Computed values

Calculations on an interstitial Si atom (Si_i) in cubic lanthanum oxide in Ia-3 with r²SCAN (remark: this charge state isn't settled) yield a distance between Si and its nearest neighbor O in the +3 charge state of 1.63 Å, a distance between Si and its nearest neighbor O in the +2 charge state of 1.70 Å and a distance between Si and its nearest neighbor O in the 0 charge state of 1.76 Å.
With rev-vdW-DF2, we obtain for the bond scission of adsorbed PtF6 that gives PtF5* and F* on platinum (111) (remark: this method puts whole depositions too far uphill) a reaction energy with each species adsorbed separately of -0.27 eV.
Calculations on a surface Ta atom (bonded to 10 Ta, and to C of the adsorbate; level with the adsorbate-free surface's top heavy atom) beside the adsorbed product of the step GaMe3 → GaMe2* + Me* on bare Ta(110) (coverage 0.81 per nm²) with r²SCAN on r²SCAN+rVV10 geometries (remark: the product may have lower forms) yield a Ta Bader charge (ground state) of 0.13 e and a Bader charge on core-ionised Ta, counting the hole's positive charge of -0.56 e.
Calculations on helium interstitial at the 30° Shockley partial in germanium (Ge) in Fd-3m (Burgers vector 1/6⟨112⟩, line along ⟨110⟩, glide plane (111), core structure: glide set, with its core atoms paired along the line, one defect per 16.1 Å of line) with dielectric-dependent r²SCAN hybrid on r²SCAN geometries (remark: the same calculation in r2SCAN missed its lab check in Si; an electronic state is unsure) yield a defect–dislocation binding energy for q = 0, positive for attraction of 0.56 eV.
Calculations on a surface Ru atom (bonded to O and 9 Ru, and to Zn of the adsorbate; 1.1 Å below the adsorbate-free surface's top heavy atom; one of 3 alike) beside reacted ZnMe2 (split into CH3Zn (on Ru) and CH3 (on Ru)) on Ru(0001)-p(2×2)-O (θ = 1/4, hcp sites) (at a coverage of 0.99/nm²) with r²SCAN ΔSCF on r²SCAN+rVV10 geometries (remark: its lab check passed, but had no case like this; other products may be lower) yield a Ru 3d5/2 binding energy (referenced to the Fermi level, calibrated to one measured line) of 280.00 eV, a Ru 3d5/2 relative binding energy (substrate line set to zero) of 0.01 eV, a Ru 3d5/2 initial-state shift vs. the substrate line of 0.08 eV and a final-state component of the Ru 3d5/2 CLS (referenced to the substrate line) of -0.07 eV.
Calculations on an O atom (bonded to 1 In and 3 Ga at 1.84 to 2.25 Å) in a-In-Ga-O (cation ratio In:Ga = 1:5) (melt-quench model no. 4, without defects) with r²SCAN (remark: such values missed their lab check; a learned potential made the glass) yield a C_Q (e²qQ/h) of ¹⁷O of 2.16 MHz and a ηQ of 0.38.
With r²SCAN ΔSCF on r²SCAN+rVV10 geometries, we obtain for a surface Zr atom (bonded to 6 O, and to O of the adsorbate; 1.3 Å below the adsorbate-free surface's top heavy atom) beside intact adsorbed MeSO3H on hydroxyl-covered monoclinic ZrO2(-111) with a bridging OH density of 4.5 × 10¹⁴ cm⁻² (at a coverage of 0.75/nm²) (remark: its lab check passed, but had no case like this; its calibration, in a metal, may not carry over; at best metastable, as a reacted form is lower; a bond of the surface opens; less sure for a transition metal in a compound) a binding energy Eb of the zirconium 3d5/2 level with respect to the vacuum level of the surface without adsorbates (calibrated to one measured line) of 186.49 eV.
With optB88-vdW//rev-vdW-DF2, we obtain for RhF6(ads) on (Al,Rh)-terminated RhAl(110) (Rh precoverage = 15.8 atoms/nm²) (lateral cell area: 1.01 nm²) (remark: the same calculation in rev-vdW-DF2 missed its lab check on clean surfaces; the surface itself rearranges; the program warned about an electronic state) an energy of adsorption (negative = exothermic) of -4.47 eV.
With r²SCAN+rVV10//rev-vdW-DF2, we obtain for SiH3SiH2SiH2 adsorbed on Co/Si-terminated CoSi(100) precovered with 1.3 iPr-amd per nm² (1.56 nm² cell, iPr-amd: N,N'-diisopropylacetamidinate) (remark: the same calculation in rev-vdW-DF2 missed its lab check on clean surfaces; the slab's lower magnetic state isn't used) a ΔE_form (ref. SiH4(g) and H2(g)) of -3.11 eV.
Calculations on Al substituting for Ta at the (11-22) twin boundary in WC-type TaN (substituting on the most compressed Ta site, one solute atom per 0.84 nm²) with r²SCAN (remark: not checked against measurements) yield an energy of the segregated solute minus that of the solute on a substitutional site in bulk TaN of 0.06 eV.
Calculations on a single quintuple layer of Al2S2Se in the α-In2Se3 type with S-Al-Se-Al-S atomic sheets from the bottom (in a form with sixfold metals and the middle anion off-centre, on the polar form's lattice) with LDA (remark: not checked against measurements) yield a relative energy with respect to the polar structure of -79.58 meV per 5-atom cell.
Calculations on tetragonal (P42/nmc) Hf0.75Zr0.25O2 with Ba on 6.25% of the cation sites and compensating vacancies on 3.12% of the O sites (stress-free, one quasi-random Hf23Zr7Ba2O62 cell) with LDA (remark: not checked against measurements; the tetragonal cell is distorted, and is tetragonal only on average) yield a shortest pseudocubic lattice parameter of 5.061 Å, an intermediate pseudocubic lattice constant of 5.078 Å and a maximum pseudocubic lattice parameter of 5.137 Å.